Relaxed structures from a DFT study of these cases:
- an O vacancy with added N near the interface of amorphous Al2O3 on amorphous SiO2
- an O vacancy near the interface of amorphous Al2O3 on amorphous SiO2

They can include metastable forms and reference structures, such as a clean host or a free molecule. Learned potentials proposed many of the starting structures, and made any amorphous part.

A periodic cell (Al52NO147Si35, charge +5), relaxed in HSE06:
235
Lattice="11 0 0 0 11 0 0 0 24.3453" pbc="T T T"
Al 5.412 1.069 0.02
Al 2.467 2.822 0.066
Si 6.996 7.452 0.25
O 3.779 9.019 0.183
O 0.896 2.046 0.274
O 2.999 6.096 0.324
O 4.117 2.201 0.387
Si 8.764 5.208 0.37
Al 5.89 4.826 0.596
Al 10.458 2.897 0.848
O 2.186 10.784 0.813
Al 0.481 0.493 1.105
Al 9.811 7.827 1.13
O 7.556 4.407 1.151
O 5.969 6.55 1.188
O 8.037 8.324 1.198
O 9.734 1.393 1.417
O 1.719 8.232 1.523
Al 3.695 10.235 1.549
O 9.497 6.094 1.56
O 5.116 0.285 1.672
O 2.59 3.478 1.74
Al 2.342 6.586 1.845
Al 4.16 2.845 2.11
O 5.362 4.085 2.091
O 10.859 3.6 2.426
O 10.452 8.591 2.54
Al 8.514 1.185 2.652
O 1.178 5.6 2.748
O 7.448 10.794 2.745
O 0.5 0.014 2.848
Al 7.41 9.052 2.803
Al 7.065 4.094 2.95
Al 10.306 5.231 2.869
Al 5.381 6.81 2.906
Al 1.193 9.341 2.882
O 7.073 2.249 2.997
O 5.804 8.466 2.989
Al 1.535 3.764 3.087
O 3.038 9.932 3.149
Al 5.921 0.846 3.202
O 3.616 6.573 3.174
O 4.355 1.961 3.642
O 8.684 4.402 3.681
O 6.301 5.614 3.931
O 1.552 2.119 3.974
O 8.379 8.291 4.052
O 9.32 1.165 4.196
Al 0.123 1.099 4.324
O 10.174 6.248 4.27
Al 10.196 7.995 4.255
O 2.728 4.125 4.426
O 0.953 8.567 4.459
Al 3.83 10.373 4.626
Al 3.058 5.805 4.714
O 5.54 10.868 4.694
Al 3.09 2.379 4.982
Al 9.123 5.141 5.239
O 2.93 0.568 5.605
O 3.592 8.863 5.558
O 0.15 10.778 5.633
O 10.759 2.453 5.693
Al 6.162 5.91 5.716
Al 8.997 1.87 5.782
Al 7.913 8.131 5.751
O 4.355 5.789 5.879
O 1.899 6.569 5.919
Al 1.911 8.312 5.865
O 8.057 6.288 6.095
O 6.156 7.698 6.131
O 8.023 9.899 6.094
Al 6.635 10.966 6.111
O 7.101 1.652 6.239
O 9.835 8.207 6.175
O 8.65 3.604 6.306
Al 1.575 0.05 6.593
O 10.45 5.316 6.565
Al 9.742 10.067 6.655
O 3.435 2.964 6.814
Al 4.816 8.605 6.759
O 6.024 4.478 6.876
Al 10.615 3.594 6.995
Al 7.134 3.186 7.125
O 9.348 0.785 7.168
Al 4.226 4.585 7.295
O 1.733 9.409 7.309
O 5.747 10.058 7.305
Al 1.4 5.747 7.431
Al 9.607 6.629 7.465
O 1.212 4.011 7.616
O 1.237 1.198 7.859
Al 2.204 2.692 8.171
O 3.055 5.721 8.207
O 0.258 6.856 8.399
O 4.034 8.762 8.392
Al 10.518 1.031 8.469
O 10.071 2.818 8.535
O 8.655 7.868 8.45
O 10.345 10.022 8.453
O 8.743 5.457 8.685
O 7.286 3.185 8.908
Al 2.477 9.348 8.935
Al 5.556 9.516 8.98
O 4.432 3.985 9.127
Al 7.595 6.689 9.344
Al 8.944 3.841 9.393
O 6.228 8.005 9.54
Al 9.742 8.75 9.462
O 5.377 0.076 9.794
Al 5.99 3.914 9.882
O 1.981 2.65 9.961
Al 3.364 5.214 9.96
O 2.573 10.806 9.959
Al 0.725 6.798 10.101
O 1.99 8.075 10.124
O 6.367 5.571 10.173
O 10.854 0.787 10.297
O 1.565 5.307 10.284
O 8.242 1.442 10.705
O 7.641 10.018 10.677
N 8.841 10.015 10.687
Al 6.529 1.037 10.813
Al 1.668 1.159 10.873
O 4.096 6.631 10.918
O 10.387 7.739 10.887
O 9.612 4.083 10.968
O 7.98 7.123 11.01
Al 5.933 7.117 11.12
Al 4.079 10.773 11.145
Si 9.532 0.689 11.237
O 6.021 2.75 11.263
Al 1.492 3.863 11.404
Si 3.05 7.803 11.419
O 3.937 9.1 11.536
O 3.288 4.126 11.722
O 5.634 0.222 12.103
Si 9.158 7.337 12.05
O 3.028 0.811 12.153
O 0.863 2.278 12.196
Si 9.209 4.453 12.483
O 2.05 7.283 12.551
O 7.603 4.296 12.655
O 0.901 4.872 12.721
O 6.119 7.901 12.659
O 9.883 0.794 12.773
Si 6.452 3.224 12.847
O 9.543 6.002 12.815
O 8.682 8.485 13.075
Si 3.633 4.076 13.336
Si 10.723 2.09 13.397
O 9.796 3.376 13.505
O 5.234 4.014 13.496
O 6.848 1.843 13.605
Si 1.628 6.021 13.559
Si 6.038 0.417 13.675
Si 7.131 8.539 13.73
Si 3.189 1.105 13.796
O 3.038 2.7 13.97
O 3.032 5.37 14.091
O 6.9 10.136 14.061
O 4.615 0.605 14.382
O 2.079 0.207 14.511
O 0.667 6.657 14.662
O 0.123 1.75 14.888
O 7.037 7.731 15.107
Si 1.016 0.646 15.662
Si 0.025 6.577 16.143
O 0.14 10.418 16.153
O 9.825 5.486 16.276
O 10.427 8.012 16.574
Si 6.886 7.842 16.717
O 1.807 1.311 16.867
O 7.206 9.412 17.047
O 1.227 6.178 17.113
O 5.407 7.396 17.21
Si 10.71 9.402 17.335
O 7.772 6.669 17.378
O 8.182 1.169 17.532
Si 8.837 5.477 17.577
O 1.708 3.701 17.838
O 8.191 3.977 17.753
Si 7.954 10.566 17.948
O 3.207 8.334 17.964
O 9.431 9.958 18.124
Si 1.919 2.162 18.217
Si 1.908 5.247 18.218
O 3.469 5.692 18.19
Si 4.247 7.114 18.278
Si 8.107 2.52 18.495
O 0.829 9.251 18.476
O 9.72 5.988 18.837
O 3.387 1.955 18.86
Si 2.291 9.081 19.071
O 0.866 1.56 19.316
O 7.05 10.631 19.28
O 6.751 2.268 19.367
O 2.921 10.472 19.517
O 9.281 2.561 19.633
O 1.154 5.463 19.644
O 4.706 7.211 19.842
Si 3.476 0.883 20.067
Si 10.656 5.848 20.145
Si 6.499 0.866 20.162
O 2.317 8.065 20.346
O 4.964 0.719 20.547
Si 0.922 1.414 20.941
O 9.865 4.774 21.034
Si 9.641 3.204 21.083
O 10.768 7.092 21.144
Si 3.676 7.507 21.068
O 2.514 1.381 21.297
O 0.304 0.09 21.63
O 7.254 0.753 21.563
O 0.062 2.608 21.579
O 4.279 8.716 21.931
O 3.363 6.239 21.992
O 8.462 2.937 22.155
O 9.789 9.166 22.25
Si 10.852 7.947 22.48
Si 7.914 1.547 22.775
O 1.376 8.432 22.826
Si 10.303 10.583 22.792
O 9.191 0.649 23.196
O 2.496 4.035 23.196
Si 3.462 5.32 23.314
Si 4.865 9.257 23.299
O 5.096 10.815 23.273
O 5.002 4.843 23.509
O 6.219 8.421 23.631
O 7.881 6.289 23.851
O 10.411 7.346 23.924
O 6.939 1.792 24.029
O 9.8 4.139 24.198
O 0.033 10.229 24.249
Al 1.84 9.199 24.321
